First-principles data

Compound & Symmetry & Method & Result \\
\hline
MnVO$_{4}$ & Pc & r2SCAN+SOC & μ$_{orb}$ of Mn (spins ∥ [−0.90 0 1]) -0.016 Bohr magnetons; μ$_{orb}$ of V (spins ∥ [−0.90 0 1]) -0.004 Bohr magnetons; orbital magnetic moment of manganese with spins along the b axis -0.011 Bohr magnetons \\
Ti2CoPt2CuZn2 & P-4m2 & r2SCAN+SOC & orbital moment μ$_{L}$ of Co for spins parallel to the c axis 0.043 Bohr magnetons; orbital contribution to the Co magnetic moment with spins oriented along the a axis 0.043 Bohr magnetons \\
Y$_{2}$Ru$_{3}$Al & R-3m & r2SCAN+SOC & orbital moment μ$_{L}$ of Ru for spins parallel to the c axis 0.051 Bohr magnetons; orbital moment μ$_{L}$ of Al for spins parallel to the c axis 0.001 Bohr magnetons; orbital contribution to the Y magnetic moment with spins oriented along the a axis -0.008 Bohr magnetons; orbital contribution to the Ru magnetic moment with spins oriented along the a axis 0.051 Bohr magnetons; orbital contribution to the Al magnetic moment with spins oriented along the a axis -0.004 Bohr magnetons \\
MnPt4 & I4/m & r2SCAN+SOC & μ$_{orb}$ of Mn (spins ∥ [0.77 1 0]) 0.034 Bohr magnetons; μ$_{orb}$ of Pt (spins ∥ [0.77 1 0]) 0.009 Bohr magnetons; orbital moment μ$_{L}$ of Mn for spins parallel to the c axis 0.037 Bohr magnetons \\